Simulation summary

At the MS1 level, MgPd₅Ag₂ intermetallic (space group I4/mmm) shows a cell volume per atom of 15.4 Å³ per atom.